HSE06 on r²SCAN geometries predicts that a Zn atom (neighbours O at 1.89, 1.89 and 1.98 Å; H at 1.70 Å; nearest metal Ga at 3.12 Å; 1.7 Å from the defect) at interstitial H (charge 0; as H on metal; nearest metals Zn at 1.7 Å, Zn at 1.7 Å, Ga at 3.1 Å, Ga at 3.2 Å and Zn at 3.4 Å) in amorphous InGaZnO4 (remark: a learned potential made the glass; the structure isn't a minimum in HSE06; the isotropic part lacks core polarization; this form is never the stable one in HSE06) has an isotropic ⁶⁷Zn hyperfine coupling of -52.8 MHz, a principal ⁶⁷Zn hyperfine value (smallest in size) of -31.4 MHz, a principal ⁶⁷Zn hyperfine value (middle in size) of -60.6 MHz and a principal ⁶⁷Zn hyperfine value (largest in size) of -66.3 MHz. r²SCAN predicts that a Zn atom (neighbours O at 1.89, 1.90 and 2.00 Å; nearest metal Zn at 2.65 Å; 1.94 Å from the defect) at an O vacancy (charge +1; the missing O was bonded to 4 Zn; nearest metals Zn at 1.8 Å, Zn at 1.9 Å, Zn at 2.0 Å, Zn at 2.4 Å and Zn at 3.1 Å) in a-GaZnO (Ga:Zn = 1:5) (remark: not checked against measurements; a learned potential made the glass; the isotropic part lacks core polarization; this form is never the stable one in HSE06) has an isotropic ⁶⁷Zn hyperfine coupling of 185 MHz, a principal ⁶⁷Zn hyperfine value (smallest in size) of 172 MHz, a principal ⁶⁷Zn hyperfine value (middle in size) of 177 MHz and a principal ⁶⁷Zn hyperfine value (largest in size) of 207 MHz.